DFT results

MgV2P2O10 (C2/m), Cr substituting for V, 1 in 6; HSEsol (remark: doubtful); calculated largest spacing between adjacent energy levels near the Fermi level 2.432 eV
InAl₃P₄ (Cm), neutral vacancy on the In sublattice (V_{In}), calculated in a cell of 48 atoms; HSE06 hybrid DFT (remark: doubtful: the moment doesn't fit the electron count, so bands are partly filled on this k-mesh); calculated largest spacing between adjacent energy levels near the Fermi level 1.387 eV; calculated energy separation between the highest filled and lowest empty states 0.000 eV; M_tot per cell 2 μB; largest local spin magnetic moment μ_spin 0.442 μB